{"formula": "Ru at the symmetric Σ9 (221)[1-10] tilt GB in Rh (fcc)", "case": "substitutional at Rh site, 1.15 solute atoms/nm²", "xc": "r2SCAN", "d_min(Ru-Rh) [Å]": 2.66, "Bader charge on the ruthenium solute [e]": 0.27, "additional expansion perpendicular to the boundary plane vs. the clean boundary [Å]": 0.00}
{"formula": "amorphous In-Ga-Zn-O (In:Ga:Zn = 1:1:4)", "case": "Ga atom (bonded to 5 O; to 4 O without the defect; 2.71 Å from the defect) at interstitial H (charge +1; as a hydroxyl; nearest metals Zn at 2.3 Å, Ga at 2.6 Å, Ga at 2.7 Å, In at 2.9 Å and Zn at 2.9 Å)", "xc": "r2SCAN", "remark": "not checked against measurements; a learned potential made the glass; without the cell's charged background, about 0.2 eV higher per unit of positive charge; with the core hole its sign may differ", "initial-state ΔBE(Ga 1s) vs. the Ga mean in the defect-free film [eV]": 0.01, "initial-state gallium 1s core-electron binding energy minus that of the same atom without the defect [eV]": 0.29}
{"formula": "In-site Hf near the a-HfO₂/a-In₂O₃ interface", "case": "6.6 Å into the amorphous In2O3 from interface 1, at a site bonded to 6 O, Fermi level at the VBM of amorphous In2O3, against hcp Hf and tetragonal In", "xc": "HSE06", "remark": "one site in one model; a hybrid's energy for a metal is a doubtful reference; not checked against measurements", "formation energy for a defect charge of +1 [eV]": -7.95}
{"formula": "InGaZnO₄ (amorphous, quench rate = 270 K/ps)", "case": "O atom (of a hydroxyl; neighbours In at 2.16 Å (which has 6 O), In at 2.25 Å (6 O), Zn at 2.26 Å (5 O), Zn at 2.45 Å (5 O); H at 0.969 Å; 0.97 Å from the defect) at interstitial H (charge +1; as a hydroxyl; nearest metals In at 2.5 Å, Zn at 2.5 Å, Zn at 2.7 Å, Zn at 2.7 Å and In at 2.7 Å), broadening = 1 eV, energy calibrated to expt. ZnO peak", "xc": "r²SCAN with a full core hole", "remark": "not checked against measurements; a learned potential made the glass", "X-ray absorption cross-section σ at O K-edge peak 1 of 2 [Mb]": 1.41, "oxygen K-edge photoabsorption cross section at peak 2 of 2 [Mb]": 0.88}
{"formula": "hydroxylated m-HfO₂(001) with 7.6 bridging OH/nm²", "case": "band of the bend of OH bonded to two Hf (the 2nd highest in wavenumber of 4 such; one mode per cell) at the reacting site after the step O-H* + HfCl4 → O-HfCl3* + HCl, 1.1 nm² surface cell", "xc": "PBEsol", "remark": "not checked against measurements; the product may have lower forms; rough, from few k-points", "sum of the two in-plane components of the infrared intensity per cell [km/mol]": 200}
{"formula": "transition state of the gas-phase protolysis SiH(N(CH3)2)3 + HCOOH → Si(N(CH3)2)3(OCHO) + H2", "case": "singlet reaction channel", "xc": "ωB97X-D3(BJ)", "H–H bond-forming distance [Å]": 1.13, "Mayer bond order of the forming H-H bond": 0.32}
{"formula": "polar o-ZrO₂ with 6.25% of the cations replaced by Tb and 1.56% of the O sites left vacant as compensation", "case": "stress-free, single Zr₃₀Tb₂O₆₃ special quasirandom structure, collective polarization reversal through the Pbcm intermediate with oxygen crossing the cation planes", "xc": "LDA", "remark": "not checked against measurements", "polarization switching barrier [meV per formula unit]": 143.5, "energy of the switched state referenced to the as-built state, dopants staying on the same sites [meV per formula unit]": 14.1, "spontaneous polarisation along c, taken as half the switched charge [μC/cm²]": 67.9}
{"formula": "O vacancy near the interface of amorphous SiO₂ on monolayer MoS₂", "case": "at a depth of 7.3 Å in amorphous SiO₂ from interface 2, 2-fold coordinated by Si", "xc": "HISS", "remark": "one site in one model; a metastable level in HSE06; not converged with the cell's size; the same calculation in HSE06 missed its lab check", "trap level E_t(+2/+1) measured from E_V of the MoS₂ monolayer [eV]": 1.48}
{"formula": "gas-phase reaction SiCl(CH₃)(OH)₂ + H₂O → SiCl(OH)₃ + CH₄", "xc": "ωB97M-V//ωB97X-D3(BJ)", "Δ_rH(298 K) [kJ mol⁻¹]": -102.7, "Δ_rG(100 °C, 1 bar) [kJ mol⁻¹]": -95.5, "Δ_rG(200 °C, 1 bar) [kJ mol⁻¹]": -93.4, "Δ_rG(300 °C, 1 bar) [kJ mol⁻¹]": -91.1, "Δ_rG(400 °C, 1 bar) [kJ mol⁻¹]": -88.8}
{"formula": "wurtzite ZnO", "sg": "P6₃mc", "case": "Pt dopant on a Zn site, charge 0, 2 unpaired electrons, off-site Pt relaxation, defect density 1×10^20 cm^-3", "xc": "r²SCAN + T-matrix and Boltzmann transport", "remark": "this method missed its lab check; leaves out scattering by the defect's spin or reorientation; the longest shear waves are probably too slow; rough, as an atom is too loosely held to be harmonic", "mean phonon-defect scattering rate at 0.5 THz (mass perturbation only) [ns⁻¹]": 0.053, "mean phonon-defect scattering rate at 1 THz (mass perturbation only) [ns⁻¹]": 1.0}
{"formula": "As substituting for In near the interface of HfO₂ with In-terminated InAs(001)", "case": "6.7 Å into the InAs from interface 2, the lower cation-terminated (001) face of InAs against HfO2, at a site bonded to 4 As", "xc": "HSE06", "remark": "one site in one model", "M_tot (spin) for charge state 0 [μB]": 0.00, "nearest-neighbour distance of the As atom (As–As), q = 0 [Å]": 2.583, "IAO atomic charge of As for the defect in charge state 0 [e]": 0.22}
{"formula": "gaseous BFI", "case": "name: fluoroiodoboron", "xc": "G0W0@ωB97X-D3(BJ)//ωB97X-D3(BJ)", "remark": "not checked against measurements", "IE of occupied level 1, numbered from the top with degenerate levels merged [eV]": 9.0, "IE of occupied level 2, numbered from the top with degenerate levels merged [eV]": 10.6, "IE of occupied level 3, numbered from the top with degenerate levels merged [eV]": 10.8, "IE of occupied level 4, numbered from the top with degenerate levels merged [eV]": 10.8, "IE of occupied level 5, numbered from the top with degenerate levels merged [eV]": 13.5, "IE of occupied level 6, numbered from the top with degenerate levels merged [eV]": 14.3}